{"compound": "Y₂Ir₄Ga₃Al intermetallic", "space_group": "P4̄m2", "method": "DFT-r2SCAN", "states at Fermi level with spin-orbit coupling [per eV per atom]": 0.43}
{"compound": "Cu₂Au₅Al intermetallic", "space_group": "Pbam", "method": "DFT-r2SCAN", "states at Fermi level with spin-orbit coupling [per eV per atom]": 0.28}